Simulation summary

formula; symmetry; functional; calculated Eg [eV]
CuGeF6; P-1; PBE0-1/3; 7.19